DFT results

the gas-phase reaction GaI3 + H2S → GaI2(SH) + HI was studied in transition-state theory on CCSD(T)//PBE0-D3(BJ) (remark: not checked against measurements; the barrier from the reactants' complex may be much higher), where its lg(k′/s⁻¹) at 200 °C and 100 Pa coreactant partial pressure, pseudo-first-order equals -1.7, its lg(k′/s⁻¹) at 300 °C and 100 Pa coreactant partial pressure, pseudo-first-order equals -0.9 and its lg(k′/s⁻¹) at 400 °C and 100 Pa coreactant partial pressure, pseudo-first-order equals -0.4. the gas-phase reaction Si(nPr)(OMe)3 + H2O → Si(OH)(OMe)3 + C3H8 was studied in transition-state theory on CCSD(T)//PBE0-D3(BJ) (remark: not checked against measurements; the barrier from the reactants' complex may be much higher), where its lg(k′/s⁻¹) at 200 °C and 100 Pa coreactant partial pressure, pseudo-first-order equals -18.3, its lg(k′/s⁻¹) at 300 °C and 100 Pa coreactant partial pressure, pseudo-first-order equals -14.9 and its lg(k′/s⁻¹) at 400 °C and 100 Pa coreactant partial pressure, pseudo-first-order equals -12.4.